Computed values

formula	system	theory	highest ν_harm [cm-1]
[Sn(C2O4)(OH)]- in aqueous media	distorted trigonal pyramidal, singlet, ligand bound by 2 carboxyl O; ligand, in any protonation state: oxalate	B3LYP-D4/C-PCM with no outer waters	3787
[Cd(C3H2O4)2(H2O)3]2- in aqueous media	octahedral, singlet, ligand bound by 3 carboxyl O; ligand, in any protonation state: malonate	B3LYP-D4/C-PCM with no outer waters	3833
[Ge(C4H5O5)(OH)3]⁰(aq)	tetrahedral, singlet, ligand bound by 1 alcohol O, protonated at carboxyl O ×2; ligand, in any protonation state: L-malate	B3LYP-D4/C-PCM with no outer waters	3793
aqueous [Hg(C10H12N2O8)(H2O)]²⁻	distorted capped trigonal prismatic, singlet, ligand bound by 2 amine N and 4 carboxyl O; ligand, in any protonation state: ethylenediaminetetraacetate	B3LYP-D4/C-PCM with no outer waters	3811
aqueous [Co(C10H8N2)(H2O)4]²⁺ ion	octahedral, quartet, ligand bound by 2 ring N; ligand, in any protonation state: 2,2′-bipyridine	B3LYP-D4/C-PCM with no outer waters	3832
aqueous [Ag(NO3)(OH)]⁻	linear, singlet, ligand bound by 1 O; ligand, in any protonation state: nitrate	B3LYP-D4/C-PCM with no outer waters	3797
[Hf(C7H5O2)(OH)3(H2O)2]⁰(aq)	distorted pentagonal bipyramidal, singlet, ligand bound by 2 carboxyl O; ligand, in any protonation state: benzoate	B3LYP-D4/C-PCM with no outer waters	3834
[Y(C2H5O7P2)(H2O)6]⁰(aq)	square antiprismatic, singlet, ligand bound by 2 phosphoryl O, protonated at alcohol O and phosphoryl O; ligand, in any protonation state: 1-hydroxyethane-1,1-diphosphonate	B3LYP-D4/C-PCM with no outer waters	3846
monocation [Ru(HSO4)(H2O)5]⁺ in water solution	octahedral, singlet, ligand bound by 1 sulfuryl O, protonated at sulfuryl O; ligand, in any protonation state: sulfate	B3LYP-D4/C-PCM with no outer waters	3801
[WO3(C2H4O2)(H2O)]2- in aqueous media	distorted octahedral, singlet, ligand bound by 2 alcohol O; ligand, in any protonation state: ethylene glycol	B3LYP-D4/C-PCM with no outer waters	3840
aqueous [MoO(C6H5O7)(H2O)2]	distorted octahedral, doublet, ligand bound by 1 alcohol O and 2 carboxyl O, protonated at carboxyl O; ligand, in any protonation state: citrate	B3LYP-D4/C-PCM with no outer waters	3786